Calculations on the reaction Si-H* + W(NtBu)2(NMe2)2 → Si-NMe2* + WH(NtBu)2(NMe2) (ligand's swap with surface hydrogen) on H-terminated Si(100)-(2×1) with one H per dimer atom (1.18 nm² cell) with HSE06-D3(BJ)//r2SCAN+rVV10 (remark: its k-points omit Γ, so the gap may be too wide) yield a lowest unoccupied level of the slab (after the step, with any gaseous product gone, relative to vacuum) of -3.13 eV.